formula; symmetry; theory; lowest ω_opt(Γ) (< 0 if imaginary) [cm^-1]
V3NP; I4/mcm; DFT-PBEsol; 77.18